Simulation summary

* C substituting for Si close to the interface of SiO2 with the polar 4H-SiC surfaces, distance from interface 1 0.8 Å, within 4H-SiC, (0001) Si-face in contact with SiO2: TASK (remark: one site in one model; shallow levels aren't counted; includes a wider rearrangement of the stack) stable charge with the Fermi level at the VBM of 4H-SiC 2 e, stable charge with the Fermi level at the CBM of 4H-SiC -2 e